Crystal  Symmetry  Case  Theory  Remark  Result
CoPt3Cu2  Pmm2  -  PET-OMat-S (machine-learned potential)  without LO-TO splitting  highest-frequency Γ mode without LO–TO splitting 239 cm^-1
Ge2Hf3  P4/mbm  point defect Mn_{Ge}, 1 out of 12  PET-OMat-S (machine-learned potential)  -  substitution energy 1.88 eV
Cl3N3Ti  P-1  neutral point defect V_{Ti}, 28-atom simulation cell  GW (G₀W₀@r2SCAN)  -  calculated largest E_g near the Fermi energy 1.813 eV; calculated highest occupied to lowest unoccupied eigenvalue gap 1.575 eV
Rh5V  Cmmm  (010) slab, 5.6 Å thick film  SevenNet-l3i5 (machine-learned potential)  -  specific surface energy 1.91 J/m2
Sb2SeTe2  P2_1/m  -  PET-MAD-S 1.6+D3(BJ) (machine-learned potential)  -  E_form -0.18 eV per atom
arsenopyrite-type P2Rh  P2_1/c  -  r2SCAN meta-GGA  -  shortest interatomic distance 2.215 Å
HfN2Sc  R-3m  neutral point defect V_{Hf}, 28-atom simulation cell  r2SCAN meta-GGA  -  average outward displacement of the defect's nearest neighbors 0.148 Å; maximum host-atom displacement Δr_max 0.154 Å
Hf2Pt2Se5Te3  Pm  point defect Cl_{Se} (site 3 of 5), 1 out of 10  r2SCAN+D3(BJ)  -  N(E) within ~0.4 eV of E_F 0.209 states/eV per atom